CaFeN [P4/mmm], temperature: 300
functional: HSE06 hybrid DFT
remark: without scattering by electrons or spins, k-mesh untested; metallic, and in good metals electrons carry most of the heat; the lattice part leaves out scattering by electrons, so may be too high
largest principal value of the lattice thermal conductivity tensor at 300 K (HSE06, phonon BTE): 65.80 W/(m·K)
mean phonon thermal conductivity κ_ph at 300 K for isotopically pure material (Boltzmann transport, HSE06): 35.04 W/(m·K)
lattice thermal conductivity κ_a at 300 K (Boltzmann transport, HSE06 hybrid functional): 16.22 W/(m·K)
κ_lat along the b axis at 300 K from the phonon Boltzmann equation in HSE06: 16.22 W/(m·K)
lattice thermal conductivity along the c axis at 300 K (BTE, HSE06): 65.80 W/(m·K)